AuLiZn2 in Fm-3m, neutral antisite gold on the zinc sublattice, 32-atom cell | PBE+D3(BJ) | density of states within about 0.4 eV of the Fermi energy: 0.263 states/eV per atom
Y2Al3SnSi in Cm | r2SCAN | density of states within about 0.4 eV of the Fermi energy: 0.282 states/eV per atom
TiMoAg2Al4 in P4/mmm, tungsten substitutional on molybdenum, 1 in 4 | optB88-vdW | density of states within about 0.4 eV of the Fermi energy: 0.642 states/eV per atom | spin polarization near E_F: 10.60 % | net spin magnetisation per cell: 7.374 Bohr magnetons | highest spin moment of any atom: 0.940 Bohr magnetons
NbW2Mo2 in I4mm, lead substitutional on molybdenum (next to 4 Nb and 4 W), 10% Pb | LDA | density of states within about 0.4 eV of the Fermi energy: 0.569 states/eV per atom